Calculated properties

compound; symmetry; case; theory; result
κ-Co3AlC; -; applied [110]–[001] shear of +1.5%; PBEsol; "energy relative to the unstrained cell 0.691 meV/atom; shear stress 1.475 GPa"
Cd4Se3Te; P3m1; +2.4% biaxial strain in the (0001) plane; PBE; "energy relative to the unstrained cell 7.280 meV/atom; mean in-plane stress, positive in tension 1.641 GPa"
monoclinic Ta2Nb3TiC6; Pm, no. 6; -3.6% uniaxial strain parallel to [010]; PET-OMat-S (machine-learned potential); "energy relative to the unstrained cell 18.82 meV/atom; uniaxial stress, positive in tension -15.55 GPa"
HfSiC2; P63mc; +1% biaxial strain in the (0001) plane; PET-OMAD-S (machine-learned potential); "energy relative to the unstrained cell 2.472 meV/atom; mean in-plane stress, positive in tension 2.987 GPa"
beta-Si3N4; P63/m; -1.5% uniaxial strain along [0001]; SevenNet-l3i5 (machine-learned potential); "energy relative to the unstrained cell 3.541 meV/atom; uniaxial stress, positive in tension -7.202 GPa"
Sn4P3; R-3m; +1.5% uniaxial strain along [11-20]; MACE-MPA-0 (machine-learned potential); "energy relative to the unstrained cell 0.973 meV/atom; uniaxial stress, positive in tension 0.872 GPa"
wurtzite cadmium selenide; P63mc, no. 186; +3% uniaxial strain parallel to [0001]; MACE-MPA-0 (machine-learned potential); "energy relative to the unstrained cell 4.540 meV/atom; uniaxial stress, positive in tension 1.621 GPa"
monoclinic Zn3S2Se; Cm, no. 8; -2.4% uniaxial strain parallel to [100]; PET-MAD-S 1.6 (machine-learned potential); "energy relative to the unstrained cell 3.301 meV/atom; uniaxial stress, positive in tension -2.091 GPa"